At the PBEsol+D3(BJ) level, rhombohedral Zn7S2Se2Te3 (R3m) (remark: doubtful: it includes the strain energy of another functional's geometry) shows a ΔH_f of -0.40 eV atom⁻¹. At the rVV10 level, K2Sc2Bi2S (I4/mmm) shows a ΔH_f of -1.01 eV atom⁻¹. At the PBEsol level, trigonal Cs2PdTeO6 (P-3m1) (remark: doubtful) shows a harmonic mean of the directional hole effective masses of 5.198 m_e. According to PBEsol, Hf5Fe (C2/m) has an average volume per atom of 19.3 Å³/atom. According to r2SCAN, orthorhombic FePt2Pd (Pmmm) (using the FePt2Ni cell parameters) has a magnetization M of 1.04 μB/atom. At the HSE06+D3(BJ) level, triclinic C22H12Se2 (P1) shows a calculated direct band gap of 1.823 eV and a harmonic mean of the directional hole effective masses of 1.695 m_e. At the mBEEF level, Nb2Fe3Ni (R-3m) (spins up-up-down) shows a calculated E_g of 0.00 eV. At the PET-OMAD-S (machine-learned potential) level, Mg6InAl (P4/mmm) shows a ΔH_f of -0.04 eV atom⁻¹. At the PBEsol level, tetragonal Ca2MoSeO8 (I-4) shows an average volume per atom of 12.5 Å³/atom. At the r²SCAN+D3(BJ) level, triclinic AsI2 (P-1) shows a bulk modulus B of 9 GPa. At the HSE06 level, orthorhombic MgLa3N (Pmmm) (-2% (010) biaxial strain) shows an average volume per atom of 27.6 Å³/atom. At the PET-OMAD-S+D3(BJ) (machine-learned potential) level, BeCu2GeS4 (I-4) shows a bulk modulus B of 95 GPa. According to r²SCAN+D3(BJ), tetragonal NaCuBi2O2S2 (P-4m2) has a calculated E_g of 1.05 eV. At the PBEsol level, BaSrCa2Se8 (P422) (on the lattice of BaSrCa2Te8) shows an electron effective mass m* of 0.40 m_e. At the r2SCAN level, rhombohedral Nb2Os3Sn2 (R3m) shows a calculated direct band gap of 0.980 eV. At the PBEsol level, cubic NbFe4Rh (F-43m) (noncollinear tetrahedral spin configuration) shows an electronic density of states near the Fermi level (within about 0.2 eV) of 1.606 states/eV per atom, a max. atomic spin moment m_s of 1.349 μB and a ΔE vs. the FM-start solution of 126.5 meV per Fe atom.